| Compound | Space group | System | Method | Result |
|---|---|---|---|---|
| Sr2CrSnO6 | Fm-3m | - | LDA | calculated band gap 0.00 eV |
| Sn2Si6C7Ge | P3m1 | +2.4% biaxial strain in the (0001) plane | PBE | volume 13.5 Å³ per atom |
| h-boron nitride | - | +1% biaxial strain in the (0001) plane | PBE | mean electron mass 0.51 electron masses |
| In5GaSb6 | P3m1 | - | PBE | density 5.365 g/cm³; mean distance to the nearest neighbour 2.826 Å; lattice constant a 4.631 Å; lattice constant c 22.90 Å; mean distance from the Sb site to its 4 nearest neighbours 2.846 Å |